1. Ba4Sr2Te3S3 (Cm): GGA-PBEsol hole eff. mass (directional harmonic avg.) 0.427 m₀, G_H 21.99 GPa, VRH-averaged elastic modulus E 55.23 GPa, maximum phonon frequency at Γ (simulation cell) 194.9 cm^-1, mixing energy relative to Ba2SrS3 and Ba2SrTe3 in the P-3m1 structure 57.41 meV/atom, Hill-averaged Poisson ratio 0.256